Computed values

With GGA-PBEsol, we obtain for the band of the O-H stretch of OH bonded to Si (one mode per cell) at the reacting site before the step Ta-O-H* + HfCl4 → Ta-O-HfCl3* + HCl (earlier: TaCl5 binds at O-H and loses Cl as HCl, then H2O replaces the grafted group's Cl with OH, releasing HCl (four times)) on α-cristobalite SiO2(101) surface with 4.9 single silanol groups per nm² (in-plane cell area of 1.6 nm²) (remark: not checked against measurements; rough, from few k-points) an infrared intensity (per cell, summed over both in-plane directions) of 360 km/mol.